Simulation summary

r²SCAN on r²SCAN+rVV10 geometries gives a surface Ru atom (bonded to 9 Ru, and to C of the adsorbate; 1.2 Å below the adsorbate-free surface's top heavy atom; one of 2 alike) beside reacted InMe3 (split into CH3In (on Ru) and 2 × CH3 (on Ru)) on (2×2)-O/Ru(0001) (0.25 ML, hcp hollow) (coverage 0.99 per nm²) (remark: other products may be lower) a ground-state q_Bader(Ru) of 0.14 e and a Bader atomic charge q(Ru) in the core-hole final state, hole charge counted of -0.20 e.